{"compound": "C4H7BrINTe2", "space_group": "Cc", "system": "at 3 GPa", "method": "HSE06", "cell volume per atom [Å³/atom]": 14.2}
{"compound": "La2PdNiBi2", "space_group": "P-6m2", "method": "AM05", "cell volume per atom [Å³/atom]": 24.9}